Computed values

compound, space group, system, theory, result, experimental value
Pd7Hf, #225, (110) surface plane, r2SCAN meta-GGA, surface energy σ 1.82 J m⁻², -
SrTa2O6, Pnma, -, HSE06 hybrid DFT, calculated minimum direct band gap 4.82 eV; calculated Eg^SOC 4.81 eV; ρ_calc 7.63 g/cm³; energy relative to competing phases -28 meV atom⁻¹, band gap 4.4 eV (orthorhombic)
Co4LaB, #191, -, r2SCAN meta-GGA, largest site-resolved magnetic moment 1.93 Bohr magnetons; μ0M 0.64 T; spin polarization ratio at the Fermi energy (absolute value) 42 %, saturation moment per atom 0.533 μB (CeCo4B type)
Sc3CsS4, #166, -, r2SCAN+rVV10, shear elastic modulus 41 GPa; elastic modulus 104 GPa, -
PbIn2O5, Cmcm, -, r2SCAN meta-GGA, volume 15.0 Å3/atom, -
Ta6Hf10C15, #229, -, DFT (PBEsol), bulk modulus 271 GPa, -
Rh9Cu6NaO18, #157, -, r2SCAN meta-GGA, ΔHf -0.87 eV/atom, -
AcWO4Cl, P21/c, start: r²SCAN, G0W0 from r2SCAN, "smallest vertical quasi-particle gap at the G₀W₀ level with an r²SCAN reference 6.33 eV; energy difference between the lowest direct and fundamental quasiparticle gaps (G₀W₀, r²SCAN starting point) 0.03 eV", -
NbGd3O7, #63, -, HSE06 hybrid DFT, calculated bandgap 4.30 eV, -
Zn2GaGeSiAs5, C2221, -, G0W0 from r2SCAN (with r2SCAN's spin-orbit coupling added), calculated G0W0+SOC direct band gap 1.50 eV; calculated offset of the smallest direct gap above the band gap in G0W0 with SOC 0.00 eV, -
Al3CoNb2, #63, -, r2SCAN meta-GGA, largest site-resolved magnetic moment 1.14 Bohr magnetons; μ0M 0.00 T; spin polarization ratio at the Fermi energy (absolute value) 0.00 %; energy gain of the FM state over the most stable alternative spin configuration -6 meV per magnetic atom, -
Tc3Ge, #12, -, r2SCAN meta-GGA, ρ_calc 10.87 g/cm³; energy relative to competing phases 4 meV atom⁻¹; atomization energy per atom 5.75 eV/atom; density of states at the Fermi energy 0.59 per eV per atom, -